Computed values

[transition-state theory on optB88-vdW//r2SCAN+rVV10 (no better than guessing on published processes)] bare Cu(111) versus AlN(0001), with NH2 on three in four of the top Al atoms and NH3 on the rest, initial uptake of HfCl4 with no inhibitor, at 10 Pa precursor (remark: r2SCAN+rVV10 missed its lab check on sticking probabilities; first steps on ideal surfaces, not a film's selectivity; the limits are for a further step that takes 1 s or no time; this approach missed its lab check on selectivity): lower limit of log10 of the uptake rate on Cu(111) over that on AlN (150 °C) = -8.0, lower limit of log10 of the uptake rate on Cu(111) over that on AlN (250 °C) = -9.3, lower limit of log10 of the uptake rate on Cu(111) over that on AlN (350 °C) = -9.6, upper limit of log10 of the uptake rate on Cu(111) over that on AlN (150 °C) = 0.0, upper limit of log10 of the uptake rate on Cu(111) over that on AlN (250 °C) = 0.3, upper limit of log10 of the uptake rate on Cu(111) over that on AlN (350 °C) = 0.9
[PBEsol] Ho-substituted polar orthorhombic Hf0.5Zr0.5O2 with Ho on 6.25% of cation sites and 1.56% of the O sites vacant to compensate it, fully relaxed, single Hf15Zr15Ho2O63 SQS (remark: not checked against measurements): Hill bulk modulus = 208 GPa, Hill shear modulus = 99 GPa
[harmonic transition-state theory on rev-vdW-DF2] splitting of surface-bound SiBr2 into surface-bound SiBr and one bromine adatom on the silicon/titanium-terminated (131) face of C54 TiSi2 (a-axis shortest, c-axis longest) (remark: this method missed its lab check on barriers; a lower minimum than the products' lies just after the saddle; no saddle, as the path falls straight to the products; a reactant or product has no intact minimum): log10 of the backward rate constant in s⁻¹ (300 °C, per site at unit coverages) = 13.1
[PBE0-D3(BJ)/SMD//B3LYP-D4] aqueous Si-N scission with HF as the etching species (Si(NH2)3-NHCH3 cluster for SiCN), 3 additional explicit H₂O, etchant at 1 mol L⁻¹, associative reaction path (remark: this method missed its lab check; ωB97M-V's Si-N barriers are far below those from measured etch rates): Gibbs energy barrier at 25 °C (largest rise from the reactants or any minimum reached first) = 26.2 kJ/mol, log10 of the Eyring rate per bond in s⁻¹ (25 °C, 1 mol/L of etchant) = 8.2
[r2SCAN+rVV10] SiO2(0001) (α-quartz, initially bare, Si-O-Si terminated) after O → 2 Cl substitution at 3.5 sites/nm², surface area of 1.44 nm² per cell (remark: a rebuilt layer, which a real surface needn't reach): number of broken back bonds in the cell = 2
[r2SCAN with HSE06 band edges + a hydrogenic model with r2SCAN's band mass] cassiterite (tin dioxide), As-for-Sn substitution (remark: the host's gap may be too narrow; this method missed its lab check): transition level above valence band (+1/0) = 2.83 eV, transition level below conduction band (+1/0) = 0.02 eV
[B2GP-PLYP-D3(BJ)//ωB97X-D3(BJ)] gas-phase dissociation ZrCp(OH) → ZrCp + OH (remark: not checked against measurements; a ground state's spin is unsure): bond dissociation energy at 0 K = 5.82 eV
[r²SCAN] diffusion of the interstitial H along the Σ5 (210)[001] symmetric tilt grain boundary in diamond-cubic Si, defect charge state +1 (remark: not checked against measurements; no finite-size charge correction): migration barrier (along [001]) = 0.66 eV, migration barrier (along [1-20]) = 0.76 eV, migration barrier in the easiest direction minus the bulk's = 0.18 eV